Task: estimate the DFT-LDA result for ytterbium-doped zinc blende GaN, 8.33 at.% on the cation sublattice (zero pressure, one Ga44Yb4N48 SQS) (remark: not checked against measurements).
Answer: unit-cell edge length a 4.508 Å

Task: estimate the r2SCAN meta-GGA result for vacancy-mediated Ti diffusion in cubic NiAl in Pm-3m, no. 221 (substituting for Ni, as a complex with a vacant Ni site) (remark: not checked against measurements; an upper bound; activation energies built on it missed their lab check).
Answer: E_m (3D) 2.89 eV and E_saddle,max (solute hops) − E_min (solute–vacancy pair) 1.52 eV

Q: What does transition-state theory with Eckart tunneling on ωB97M-V//ωB97X-D3(BJ) give for WO2Cl2 + SiH4 → W(SiH3O)(OH)Cl2 (addition, gas phase) (remark: not checked against measurements; needs a change of spin, so may be far slower; may be far slower at low pressure; a path in another spin may be far faster; strong spin-orbit coupling is left out)?
A: The decadic logarithm of the fraction of reactive collisions for the singlet pathway in the infinite-pressure limit at 100 °C is -34.4, the decadic logarithm of the fraction of reactive collisions for the singlet pathway in the infinite-pressure limit at 200 °C is -28.1, the decadic logarithm of the fraction of reactive collisions for the singlet pathway in the infinite-pressure limit at 300 °C is -24.0 and the decadic logarithm of the fraction of reactive collisions for the singlet pathway in the infinite-pressure limit at 400 °C is -21.1.

Q: What does harmonic transition-state theory on RPBE//rev-vdW-DF2 give for MoO2Br* → MoOBr* + O* on Mo(321) (remark: no saddle was found on the path)?
A: The log10 of the forward rate constant in s⁻¹ at 200 °C is 7.7, the log10 of the forward rate constant in s⁻¹ at 300 °C is 8.8, the log10 of the forward rate constant in s⁻¹ at 400 °C is 9.5 and the log10 of the reverse rate constant in s⁻¹ at 300 °C, per site at unit coverages is 3.9.

Q: What does r2SCAN meta-GGA give for an O atom (bonded to 1 In and 2 Ga; 3.30 Å from the defect) at an O vacancy (charge +2; the missing O was bonded to 4 Ga; nearest metals Ga at 2.1 Å, Ga at 2.1 Å, Ga at 2.1 Å, Ga at 2.2 Å and Ga at 3.3 Å) in amorphous In-Ga oxide (In:Ga = 1:2) (remark: not checked against measurements; a learned potential made the glass; without the cell's charged background, about 0.2 eV higher per unit of positive charge; with the core hole its sign may differ)?
A: The O 1s BE shift (initial state only) vs. mean O BE of the defect-free film is -0.31 eV and the ΔE_B(O 1s, initial state) with respect to the same site in the defect-free cell is -0.14 eV.

Q: What does HSE06 hybrid DFT give for interstitial P in zinc-blende CdS in F-43m (remark: a lower state may be missing; this method missed its lab check)?
A: The E(0/+1) - E_VBM is 1.42 eV and the E_CBM - E(0/+1) is 0.69 eV.

Q: What does r²SCAN+rVV10 give for a free-standing (101) slab of tetragonal (P42/nmc) HfO2 with 6 cation layers (indexed on a 3.6 × 3.6 × 5.2 Å cell, bare, doped with 1 Ta for Hf and 1 N for O per 45 Å² cell, dopants in the outermost cation layer) (remark: this method missed its lab check; the doped film is only metastable; the doped film is only metastable with the dopants in the middle)?
A: The segregation energy from the film's middle (negative if favorable) is -0.319 eV per Ta.

Q: What does r²SCAN+rVV10 give for polar orthorhombic HfO2 (space group Pca2₁) ((111) film, -3% biaxial strain, homogeneous switching via Pbcm with O crossing the cation planes) (remark: this method missed its lab check; real films switch at far lower fields)?
A: The E_c (intrinsic, max. path slope, forward) is 15.4 MV/cm and the E_c,int from the path's maximum slope, backward direction is 15.4 MV/cm.

Q: What does TASK give for orthorhombic CaAg in Cmcm, no. 63 (remark: not checked against measurements)?
A: The A_FS (sum of spin-up and spin-down) is 22.3 Å⁻², the v_F (Fermi-surface average) is 7.56 ×10⁵ m/s and the DOS at E_F is 0.608 states/(eV atom).

Task: estimate the HSE06 hybrid DFT result for carbon occupying one sulfur site in a single layer of 2H-WS2 in vacuum with both in-plane lattice constants expanded by 4% (remark: such sites, shapes and spins missed their lab check).
Answer: total spin moment, charge state 0 0.0 μB, d_NN(C–W), q = 0 2.06 Å, Bader net charge on carbon in charge state 0 -1.01 e, total spin moment, charge state -1 1 μB, d_NN(C–W), q = -1 2.07 Å and Bader net charge on carbon in charge state -1 -1.10 e

Q: What does scalar-relativistic r²SCAN give for the isolated neutral N–Cu diatomic system (lowest-energy state found, μ > 0 for Cu(δ+) polarity)?
A: The dipole moment at a separation of 0.4 Å is -0.26 D, the dipole moment at a separation of 0.45 Å is -1.62 D, the dipole moment at a separation of 0.5 Å is -2.24 D, the dipole moment at a separation of 0.6 Å is -2.63 D, the dipole moment at a separation of 0.7 Å is -2.57 D and the dipole moment at a separation of 0.8 Å is -0.18 D.

Q: What does CCSD(T)//ωB97X-D3(BJ) give for dissociative electron attachment to gas-phase BHBr yielding BBr⁻ + H (remark: not checked against measurements)?
A: The thermochemical onset at 0 K is 2.50 eV.

Q: What does r²SCAN ΔSCF on r²SCAN+rVV10 geometries give for a surface W atom (bonded to 10 W, and to C of the adsorbate; 0.1 Å above the adsorbate-free surface's top heavy atom) beside intact adsorbed MeCHO on bare (110)-oriented tungsten surface (adsorption density 0.88 nm⁻²) (remark: its lab check passed, but had no case like this)?
A: The W 4f7/2 BE (vs. E_F, one-point calibration to experiment) is 31.26 eV, the XPS chemical shift of W 4f7/2 from the substrate component is -0.13 eV, the W 4f7/2 CLS in the initial-state approximation, relative to the substrate peak is 0.02 eV and the final-state contribution to the W 4f7/2 core-level shift relative to the substrate peak is -0.15 eV.

Task: estimate the HSE06 hybrid DFT result for double vacancy of adjoining Mo and Se sites in an unsupported 2H-phase MoSe2 monolayer (remark: not checked against measurements).
Answer: pairing energy (neutral defects, positive if bound) 2.01 eV

Task: estimate the HSE06 on r²SCAN+rVV10 geometries result for La_Zr–V_O pair at the 180° (010) DW in polar o-phase ZrO2 (Pca2_1) (for a complex in the +1 charge state at (0, 0, 0) and (-0.25, -0.25, 0.25) of the nonpolar parent cell, one per 54 Å² of wall, 3-fold oxygen site, tetragonal distortion inverted, polar layers in registry, Pbca-like wall advancing as O moves through the cation plane) (remark: not checked against measurements).
Answer: DW migration barrier, defect-free, same wall area 0.768 eV

Q: What does r2SCAN meta-GGA give for Te substituting for As in zincblende GaAs in F-43m, no. 216 (net charge +1 e)?
A: The Te–Ga distance to the 4 nearest Ga neighbors is 2.69 Å and the Te–Ga bond-stretching force constant (4 nearest Ga neighbours) is 3.8 eV/Å².

Task: estimate the GGA-PBEsol result for Y on Al's site in a stack of amorphous Al2O3 between Mo(110) electrodes (2.7 Å from the electrode's outer plane at interface 1, at a site bonded to 4 O, 8.9×10¹³ per cm²) (remark: one site in one model; includes a wider rearrangement of the stack; another form of the defect shifts it differently; only its sign was checked against measurements).
Answer: shift of the metal/oxide barrier for electrons (positive toward higher effective work function) 0.30 eV

Task: estimate the DFT-LDA result for a rutile (100) TiO2/GeO2 SL (2 and 2 cation planes in turn, stress-free, space group Pmn21, the ideal rutile cell's axes) (remark: the same calculation in PBEsol on the r2SCAN+rVV10 structure missed its lab check).
Answer: clamped-ion permittivity ε_∞,a 5.43, electronic dielectric constant ε_∞ along b 5.53 and optical dielectric constant along the c axis 6.76

Q: What does r2SCAN meta-GGA give for an In atom (with a share of the trapped electrons; neighbours O at 2.12, 2.13 and 2.13 Å; nearest metal Zn at 2.58 Å; 3.79 Å from the defect) at an O vacancy holding one H (charge -1; as H on metal; the missing O was bonded to 1 Ga and 2 Zn; nearest metals Zn at 1.8 Å, Zn at 2.5 Å, Ga at 2.7 Å, Zn at 3.4 Å and Ga at 3.8 Å) in amorphous InGaZnO4 of low density (5.53 g/cm³) (remark: not checked against measurements; a learned potential made the glass; metals trap two of the electrons, and in HSE06 such forms are almost never as stable as charge +1; without the cell's charged background, about 0.2 eV higher per unit of positive charge; with the core hole its sign may differ)?
A: The In 1s BE shift (initial state only) vs. mean In BE of the defect-free film is -0.08 eV and the ΔE_B(In 1s, initial state) with respect to the same site in the defect-free cell is 0.06 eV.

Q: What does transition-state theory on ωB97M-V//r²SCAN+rVV10 give for (2,4-dimethylpentadienyl)(ethylcyclopentadienyl)ruthenium adsorbed on a full inhibitor layer of bis(dimethylamino)dimethylsilane (bound by SiMe2(NMe2)2 + H* → SiC4H12N* + C2H7N; 2.1 per nm²), less one molecule per cell, on amorphous SiO2 with 4.1 OH/nm² (1.45 nm² supercell) (remark: not checked against measurements; one patch of a glass that a learned potential made; the reference layer relaxed to a lower form; the slab has a lower form; with estimated vibrations)?
A: The Arrhenius parameter E_a of molecular desorption at 250 °C is 0.89 eV, the log10 k_des (k_des in s⁻¹) for desorption of the intact molecule at 150 °C is 8.3, the log10 k_des (k_des in s⁻¹) for desorption of the intact molecule at 250 °C is 10.3 and the log10 k_des (k_des in s⁻¹) for desorption of the intact molecule at 350 °C is 11.7.

Task: estimate the HSE06 hybrid DFT result for an Al vacancy neighboring Mg substituting for Al in 2H-AlN (lowest-energy structure taken separately for each charge) (remark: the spin is unsure; the pair may not be bound; its two charges lie on unlike sites or axes; not checked against measurements).
Answer: Fermi level above E_V at which the stable charge state changes between -1 and -2, for a hydrostatic volume change of -1.5% 2.320 eV, Fermi level above E_V at which the stable charge state changes between -1 and -2, for a hydrostatic volume change of +1.5% 2.294 eV, defect level E(-1/-2) − E_v, (001) biaxial strain of -2% 2.612 eV, defect level E(-1/-2) − E_v, (001) biaxial strain of +2% 2.000 eV, ε(-1/-2) − E_VBM for the lowest-energy orientation under [100] uniaxial stress at -1% strain 2.354 eV and ε(-1/-2) − E_VBM for the lowest-energy orientation under [100] uniaxial stress at +1% strain 2.232 eV

Q: What does scalar-relativistic CCSD(T) give for the isolated neutral Mg–S diatomic system (lowest electronic state found, classical scattering, repulsive part of the potential, vs. center-of-mass energy) (remark: not checked against measurements)?
A: The transport cross section at 100 eV is 2.68 Å², the transport cross section at 300 eV is 1.43 Å², the transport cross section at 1000 eV is 0.664 Å² and the transport cross section at 3000 eV is 0.263 Å².

Q: What does ωB97M-V//ωB97X-D3(BJ) give for the dissociation of HOCO⁻ into CO2 and H⁻ in the gas phase (parent molecule: hydroxyformyl radical) (remark: not checked against measurements)?
A: The ΔE of dissociation at 0 K is 0.72 eV.

Q: What does harmonic transition-state theory on RPBE//rev-vdW-DF2 give for the surface reaction CH3NC(CH3)NCH(ads) + O(ads) → CH3NC(CH3)NC(ads) + OH(ads) on Ni(111)?
A: The common logarithm of the rate constant of the forward reaction in s⁻¹ per site, at 200 °C and unit coverages is -0.1, the common logarithm of the rate constant of the forward reaction in s⁻¹ per site, at 300 °C and unit coverages is 2.3, the common logarithm of the rate constant of the forward reaction in s⁻¹ per site, at 400 °C and unit coverages is 3.9 and the log10 of the reverse rate constant in s⁻¹ at 300 °C, per site at unit coverages is -1.2.